DFT results

Zr3Mo2CrN6 (P3m1) was studied in GGA-PBEsol (remark: not the ground state), where its mean density of states in a window of roughly ±0.4 eV centred on EF equals 0.467 states/eV per atom, its electron spin polarization in an energy window around EF equals 8.22 % and its largest single-site spin moment (m_max) equals 1.711 μ_B.

Cu2InScO4 (P-3m1) was studied in GGA-PBE (remark: doubtful), where its low-frequency dielectric constant equals 11.9.